DFT results

Crystal, Space group, Functional, Volume [Å³ per atom]
TiNi2Pt, "Fm-3m, cubic", SevenNet-0 (machine-learned potential), 13.1